[Zn(C3H10N2)(H2O)4]²⁺ in aqueous solution, octahedral, singlet, ligand bound by 2 amine N; ligand, in any protonation state: 1,3-diaminopropane by ωB97M-V/SMD//B3LYP-D4 with no outer waters → lowest Wiberg bond order from Zn to the ligand's amine N 0.16, highest Wiberg bond order from Zn to the ligand's amine N 0.17, smallest Zn–O(water) Wiberg bond index (WBI) 0.09, greatest Zn–Ow Wiberg index among the water ligands 0.10
aqueous species Zn(C2H8N2)(OH)(H2O)2⁺, distorted trigonal bipyramidal, singlet, ligand bound by 2 amine N; ligand, in any protonation state: ethylenediamine by ωB97M-V/SMD//B3LYP-D4 with no outer waters → lowest Wiberg bond order from Zn to the ligand's amine N 0.14, highest Wiberg bond order from Zn to the ligand's amine N 0.17, WBI of the Zn–O(hydroxide) bond 0.24, smallest Zn–O(water) Wiberg bond index (WBI) 0.07, greatest Zn–Ow Wiberg index among the water ligands 0.10